We ran r²SCAN on the Sr-Cu-In compound Sr4CuIn3 (Pmm2) and found that its mean Bader charge (Sr) is 1.30 e, its mean Bader charge (Cu) is -1.13 e and its mean Bader charge (In) is -1.35 e. When lead cadmium chloride (PbCd3Cl8) (R-3m) is calculated with r2SCAN+rVV10, the mean Bader charge (Pb) is 1.32 e, the mean Bader charge (Cd) is 1.22 e and the mean Bader charge (Cl) is -0.62 e. We ran r²SCAN on La3EuO4Cl4 (Pmm2) and found that its mean Bader charge (La) is 2.13 e, its mean Bader charge (Eu) is 2.07 e, its mean Bader charge (O) is -1.33 e and its mean Bader charge (Cl) is -0.79 e. When Pt(NH3)4Cl2·4NH3 (P21/c) is calculated with r2SCAN+rVV10, the mean Bader charge (Pt) is 0.69 e, the mean Bader charge (N) is -1.15 e, the mean Bader charge (H) is 0.42 e and the mean Bader charge (Cl) is -0.77 e. We ran r2SCAN+rVV10 on CsEr2Ag3Te5 (Cmcm) and found that its mean Bader charge (Cs) is 0.77 e, its mean Bader charge (Ag) is 0.12 e, its mean Bader charge (Er) is 1.79 e and its mean Bader charge (Te) is -0.95 e. When tantalum nickel sulfide (Ta2Ni3S8) (Pbam) is calculated with r²SCAN, the mean Bader charge (Ni) is 0.51 e, the mean Bader charge (Ta) is 2.01 e and the mean Bader charge (S) is -0.69 e. When thallium zinc neptunium oxide (Tl2ZnNp3O12) (P-1) is calculated with r2SCAN+U, the mean Bader charge (Tl) is 0.85 e, the mean Bader charge (Zn) is 1.47 e, the mean Bader charge (Np) is 2.94 e and the mean Bader charge (O) is -1.00 e. When bismuth zinc iron oxide (Bi6Zn3Fe4O24) (P-1) is calculated with r2SCAN+U, the mean Bader charge (Bi) is 2.57 e, the mean Bader charge (Zn) is 1.38 e, the mean Bader charge (Fe) is 1.96 e and the mean Bader charge (O) is -1.14 e. When zirconium cobalt germanide (ZrCo6Ge6) (Immm) is calculated with r²SCAN, the mean Bader charge (Zr) is 1.58 e, the mean Bader charge (Co) is -0.18 e and the mean Bader charge (Ge) is -0.08 e. We ran r²SCAN on hafnium copper carbide (Hf4CuC2) (Cmcm) and found that its mean Bader charge (Hf) is 1.58 e, its mean Bader charge (Cu) is -1.86 e and its mean Bader charge (C) is -2.24 e. When Mn2Au8In (C2/m) is calculated with r²SCAN, the mean Bader charge (Mn) is 1.03 e, the mean Bader charge (Au) is -0.37 e and the mean Bader charge (In) is 0.92 e. We ran r²SCAN on zirconium titanium gold carbide (ZrTi2AuC) (P4/mmm) and found that its mean Bader charge (Zr) is 1.74 e, its mean Bader charge (Ti) is 1.47 e, its mean Bader charge (Au) is -2.38 e and its mean Bader charge (C) is -2.29 e. When titanium iridium silicide (Ti3Ir2Si3) (Cmcm) is calculated with r²SCAN, the mean Bader charge (Ti) is 1.42 e, the mean Bader charge (Ir) is -2.14 e and the mean Bader charge (Si) is 0.01 e. When KTl2HoCl6 (R-3) is calculated with r2SCAN+rVV10, the mean Bader charge (K) is 0.86 e, the mean Bader charge (Tl) is 0.77 e, the mean Bader charge (Ho) is 2.12 e and the mean Bader charge (Cl) is -0.75 e. When erbium iridium iodide (Er6IrI10) (P-1) is calculated with r2SCAN+rVV10, the mean Bader charge (Er) is 1.69 e, the mean Bader charge (Ir) is -3.12 e and the mean Bader charge (I) is -0.70 e. We ran r²SCAN on the Ca-Zr-Zn compound CaZrZn (I4/mmm) and found that its mean Bader charge (Ca) is 0.92 e, its mean Bader charge (Zr) is 0.76 e and its mean Bader charge (Zn) is -1.60 e. When Am1 H5 N1 O10 P3 (P-1) is calculated with r2SCAN+rVV10, the mean Bader charge (N) is -1.16 e, the mean Bader charge (H) is 0.54 e, the mean Bader charge (Am) is 2.28 e, the mean Bader charge (P) is 3.87 e and the mean Bader charge (O) is -1.54 e. We ran r2SCAN+rVV10 on lead gold fluoride (PbAuF5) (C2/c) and found that its mean Bader charge (Pb) is 1.65 e, its mean Bader charge (Au) is 1.50 e and its mean Bader charge (F) is -0.63 e. When magnesium platinum gold oxide (MgPtAu2O4) (P2/m) is calculated with r²SCAN, the mean Bader charge (Mg) is 1.76 e, the mean Bader charge (Pt) is 1.57 e, the mean Bader charge (Au) is 0.46 e and the mean Bader charge (O) is -1.06 e. We ran r²SCAN on the V-Cr compound VCr (Pm-3m) and found that its mean Bader charge (V) is 0.45 e and its mean Bader charge (Cr) is -0.45 e. We ran r²SCAN on Ti2O(PO4)2 (P-1) and found that its mean Bader charge (Ti) is 2.39 e, its mean Bader charge (P) is 3.91 e and its mean Bader charge (O) is -1.40 e. When strontium technetium hydride (Sr2TcH6) (Fm-3m) is calculated with r²SCAN, the mean Bader charge (Sr) is 1.50 e, the mean Bader charge (Tc) is 0.42 e and the mean Bader charge (H) is -0.57 e. When calcium magnesium indium chloride (CaMgIn2Cl6) (R-3) is calculated with r2SCAN+rVV10, the mean Bader charge (Ca) is 1.59 e, the mean Bader charge (Mg) is 1.75 e, the mean Bader charge (In) is 0.82 e and the mean Bader charge (Cl) is -0.83 e. We ran r2SCAN+U on Cu3 F4 K2 O12 P4 (P21/c) and found that its mean Bader charge (K) is 0.91 e, its mean Bader charge (Cu) is 1.33 e, its mean Bader charge (P) is 3.88 e, its mean Bader charge (O) is -1.50 e and its mean Bader charge (F) is -0.84 e. We ran r²SCAN on the Sr-Pt-Cu compound Sr3Pt7Cu2 (R-3m) and found that its mean Bader charge (Sr) is 1.41 e, its mean Bader charge (Pt) is -0.66 e and its mean Bader charge (Cu) is 0.20 e. When niobium vanadium selenide (NbVSe4) (P-6m2) is calculated with r2SCAN+rVV10, the mean Bader charge (Nb) is 1.51 e, the mean Bader charge (V) is 1.38 e and the mean Bader charge (Se) is -0.72 e. We ran r²SCAN on β-cristobalite silicon dioxide (Fd-3m) and found that its mean Bader charge (Si) is 3.38 e and its mean Bader charge (O) is -1.69 e. We ran r²SCAN on the La-Ru-Rh-Pt compound La8RuRhPt2 (P2/m) and found that its mean Bader charge (La) is 1.10 e, its mean Bader charge (Ru) is -2.19 e, its mean Bader charge (Rh) is -2.15 e and its mean Bader charge (Pt) is -2.23 e. When the Ba-Pd-Ag compound BaPdAg (C2/m) is calculated with r²SCAN, the mean Bader charge (Ba) is 1.23 e, the mean Bader charge (Pd) is -0.72 e and the mean Bader charge (Ag) is -0.51 e. When barium iridium phosphide (BaIrP) (Cmce) is calculated with r²SCAN, the mean Bader charge (Ba) is 1.30 e, the mean Bader charge (Ir) is -0.83 e and the mean Bader charge (P) is -0.47 e. When the Ti-Au-Sn compound Ti2AuSn (P4/mmm) is calculated with r²SCAN, the mean Bader charge (Ti) is 1.13 e, the mean Bader charge (Au) is -1.70 e and the mean Bader charge (Sn) is -0.56 e. When the La-Ni-Pt-Al compound La2NiPt3Al4 (P-4m2) is calculated with r²SCAN, the mean Bader charge (La) is 1.60 e, the mean Bader charge (Ni) is -1.13 e, the mean Bader charge (Pt) is -2.97 e and the mean Bader charge (Al) is 1.71 e.